Formula  Space group  Case  Functional  Remark  Result
rhombohedral HfNb2MoO6  R3  -  DFT (PBEsol)  -  formation energy per atom -2.33 eV per atom
MnPd6Al  P4/mmm  neutral C interstitial, 32-atom cell  DFT (PBEsol)  -  density of states within about 0.4 eV of the Fermi energy 0.683 states/eV per atom; spin polarisation near the Fermi level 12.97 %; M_tot per cell 15.53 μB; largest on-site spin moment 3.810 μB
VCrFe5  I4mm  -  DFT (PBEsol)  -  magnetization M 1.35 μB per atom
(100)-oriented tetragonal CaCoMnGe2 surface  I-4m2  7.9 Å thick film  HSEsol  doubtful  work function 3.97 eV
(100)-oriented tetragonal SrAgZnSi2 surface  I-4m2  8.5 Å thick film  DFT (PBEsol)  -  E_surf 1.08 J m⁻²
In2BiSe4  Imma  -  HSE06 hybrid DFT  -  density of states within about 0.4 eV of the Fermi energy 0.228 states/eV per atom
monoclinic ordered GaTe0.5Se0.5  C2/m  sheet, N = 2 layers  r2SCAN+D3(BJ)  -  cleaving energy 0.26 J m⁻²
(110)-oriented cubic MgZrPdCu surface  F-43m  11.3 Å thick film  r2SCAN meta-GGA  doubtful  density of states within about 0.2 eV of the Fermi energy 0.722 states/eV per atom
monoclinic ordered InAs0.4Sb0.6  C2/m  -  optPBE-vdW  -  density of states within about 0.4 eV of the Fermi energy 0.500 states/eV per atom
Mg2YAg  -  (110) film, approximately 7 Å thick, with Cd on the outermost Mg sites  optPBE-vdW  -  work function 3.82 eV
ScCo2ZnGe2  P-3m1  Ga substituting for Zn, 1 in 6  DFT (PBEsol)  -  substitution energy -0.16 eV
SrCa3Au6Ag2  F222  -  r2SCAN meta-GGA  -  formation energy per atom -0.65 eV per atom